Computed values

| crystal | space group | theory | density [g/cm³] | energy above competing phases [meV/atom] | cohesive energy [eV/atom] | states at Fermi level [per eV per atom] |
|---|---|---|---|---|---|---|
| Nb2Pd intermetallic | Fmmm | r2SCAN+rVV10 | 9.71 | -10 | 6.21 | 0.65 |